1. thermal-mode ALD of TaSi₂, step 1 Ta(CH₃)₃Cl₂, step 2 SiH₃Cl, on the Si-terminated TaSi₂(101̄2) growth surface, doses: 10 Pa for 2 s then 100 Pa for 10 s, with 5 s purges: a mean-field microkinetic model on RPBE//rev-vdW-DF2 (worse than guessing on published processes) (remark: this model missed its lab check; the model has no sink for the precursor's carbon, so any that stays limits growth; saturation is unsure, as dense layers rebuild the surface; no growth of TaSi2; that may be false, as this functional puts deposition too far uphill) net per-cycle Si growth at 100 °C 0.00 atoms/nm², net per-cycle Ta growth at 100 °C 0.00 atoms/nm², net per-cycle Si growth at 200 °C 0.00 atoms/nm², net per-cycle Ta growth at 200 °C 0.00 atoms/nm², net per-cycle Si growth at 300 °C 0.00 atoms/nm², net per-cycle Ta growth at 300 °C 0.00 atoms/nm²
2. W(CO)₆/SiH₃N(CH₃)₂ thermal ALD of WSi₂ (W(CO)₆ dosed first) on Si-terminated t-WSi₂(112) (t = tetragonal), doses: 10 Pa for 2 s then 100 Pa for 10 s, with 5 s purges: a mean-field microkinetic model on rev-vdW-DF2 (worse than guessing on published processes) (remark: this model missed its lab check; growth from the precursor alone may be false; the model has no sink for the precursor's carbon, so any that stays limits growth; saturation is unsure, as dense layers rebuild the surface; no growth of WSi2, with solid C favoured; that may be false, as this functional puts deposition too far uphill) net per-cycle Si growth at 100 °C 0.00 atoms/nm², net per-cycle W growth at 100 °C 0.00 atoms/nm²
3. thermal ALD of TiSi2 on Si-terminated C54-TiSi2(111) from Ti(C6H6)2, then SiCl4, then H2, doses: 10 Pa for 2 s then 100 Pa for 10 s then 100 Pa for 10 s, with 5 s purges: a mean-field microkinetic model on optB88-vdW//rev-vdW-DF2 (worse than guessing on published processes) (remark: this model missed its lab check; the model has no sink for the precursor's carbon, so any that stays limits growth; saturation is unsure, as dense layers rebuild the surface; no growth of TiSi2, with solid SiC favoured; that may be false, as this functional puts deposition too far uphill) net per-cycle Si growth at 200 °C 0.00 atoms/nm², net per-cycle Ti growth at 200 °C 0.00 atoms/nm²
4. thermal ALD of TiSi on Si-terminated TiSi(210) (axes b < c < a) from TiBr4, then Si2Cl6, then H2, doses: 10 Pa for 2 s then 100 Pa for 10 s then 100 Pa for 10 s, with 5 s purges: a mean-field microkinetic model on optB88-vdW//rev-vdW-DF2 (worse than guessing on published processes) (remark: this model missed its lab check; no growth of TiSi; that may be false, as this functional puts deposition too far uphill; not yet steady) net per-cycle Si growth at 200 °C 0.00 atoms/nm², net per-cycle Ti growth at 200 °C 0.00 atoms/nm²